DFT results

Mo(NH)I₂* decomposition to Mo(NH)I* + I* over Mo/N-terminated β-Mo₂N(001)
functional: rev-vdW-DF2
remark: this method puts whole depositions too far uphill; the program warned about an electronic state
reaction energy (each species adsorbed separately): -0.58 eV

interstitial N at the metastable form of the coincidence interface of RuAl(110) with O-terminated α-quartz SiO2(0001), one solute per 1.26 nm² of interface, lattice-matched at 10:6 surface cells with a 0° twist, mismatch strain of 1.1% and -1% taken up by SiO₂
functional: DFT (r2SCAN)
remark: not checked against measurements; an idealized interface, with no sites tried inside the SiO2; the partner has distorted; the clean interface may be only metastable; may not be fully relaxed; the host has moments that may be an artifact; the interface was relaxed in a higher electronic state
segregation energy from an interstitial site in bulk RuAl (negative if bound) (most stable site): -1.79 eV

reaction InF₂(OH)⁺(g) → InF(OH)(g) + F⁺(g)
functional: ωB97M-V//ωB97X-D3(BJ)
remark: not checked against measurements
dissociation energy at 0 K: 10.74 eV

cubic Y2O3 (space group Ia-3), interstitial O, charge -2, atom: Y with 7 O at 2.22 to 2.51 Å, 2.2 Å from the defect
functional: r²SCAN ΔSCF
remark: such values missed their lab check, which had only other elements
core-level Y 3d binding-energy shift (relative to the same site in the perfect crystal): -0.74 eV
core-level Y 3d binding-energy shift (relative to the mean over Y's sites in the perfect crystal): -0.76 eV
initial-state part of the Y 3d shift (relative to the same site in the perfect crystal): -0.71 eV
final-state (screening) part of the Y 3d shift (relative to the same site in the perfect crystal): -0.03 eV